tetragonal (P42/nmc) phase of ZrO₂ doped with Lu on 6.25% of cation sites, with 1.56% of the O sites vacant for charge compensation, +2% biaxial strain relative to the polar phase's (111) plane, lowest-energy orientation for this phase, one Zr₃₀Lu₂O₆₃ SQS cell / r2SCAN+rVV10 (remark: the tetragonal cell is distorted, and is tetragonal only on average) / ECN of Lu: 7.3 / mean bond distance of Lu to its bonded neighbours: 2.289 Å / ECN of Zr: 6.4 / mean bond distance of Zr to its bonded neighbours: 2.148 Å / ECN of O: 3.3 / mean bond distance of O to its bonded neighbours: 2.155 Å